DFT-r2SCAN gives AlPt₂Ca₂ (#71) (remark: metallic, and in good metals electrons carry most of the heat) a B/G of 2.18, a v_l of 4.21 km/s, a shear wave velocity of 2.25 km/s, a mean sound speed of 2.51 km/s, a T_D of 270 K and a κ_min of 0.63 W/m-K.

DFT-r2SCAN gives CaAg4Al2 (I4/mmm) (remark: metallic, and in good metals electrons carry most of the heat) a B/G of 2.87, a v_l of 4.35 km/s, a shear wave velocity of 2.12 km/s, a mean sound speed of 2.38 km/s, a T_D of 268 K and a κ_min of 0.68 W/m-K.

DFT-r2SCAN predicts that Ni₃MnSr₂As₄ (#115) (remark: metallic, and in good metals electrons carry most of the heat) has a B/G of 1.77, a v_l of 4.85 km/s, a shear wave velocity of 2.75 km/s, a mean sound speed of 3.06 km/s, a T_D of 348 K and a κ_min of 0.84 W/m-K.

DFT-r2SCAN predicts that InZnNi₂ (#225) (remark: metallic, and in good metals electrons carry most of the heat) has a B/G of 4.59, a v_l of 4.59 km/s, a shear wave velocity of 1.88 km/s, a mean sound speed of 2.13 km/s, a T_D of 267 K and a κ_min of 0.82 W/m-K.